Calculated properties

| compound | symmetry | system | functional | remark | binding energy of the solute–vacancy pair (positive values mean binding) [eV] |
|---|---|---|---|---|---|
| NiAl (nickel monoaluminide) | Pm-3m, cubic | Mn diffusion by exchange with a vacancy, on the Ni sublattice, in a pair with one Ni vacancy | RPBE on r²SCAN geometries | not checked against measurements | 0.05 |
| NiSi (nickel monosilicide) | Pnma, orthorhombic | Ga diffusion by exchange with a vacancy, at a Si lattice site with a paired Si vacancy, cell axes ordered b < a < c | RPBE on r²SCAN geometries | not checked against measurements | -0.04 |